Pd5SnAs2 (space group Immm) was studied in PBEsol, where its electronic density of states near the Fermi level (within about 0.4 eV) equals 0.506 states/eV per atom.

Within HSE06, Bi$_{Sn}$ (next to 1 Ge and 3 Sn) in Sn$_{3}$Ge$_{7}$Si$_{2}$ (space group P3m1, No. 156) (1 of 9 replaced) is found to have an electronic density of states near the Fermi level (within about 0.4 eV) of 0.178 states/eV per atom.

Within BEEF-vdW, the (100) surface of LaAuZn2Si (space group Imm2) (12.7 Å film) is found to have an electronic density of states near the Fermi level (within about 0.2 eV) of 0.483 states/eV per atom.

Within PBEsol, Cd$_{Cu}$ in auricupride (AuCu$_{3}$) (1 of 24 replaced) (remark: doubtful) is found to have an electronic density of states near the Fermi level (within about 0.4 eV) of 0.293 states/eV per atom.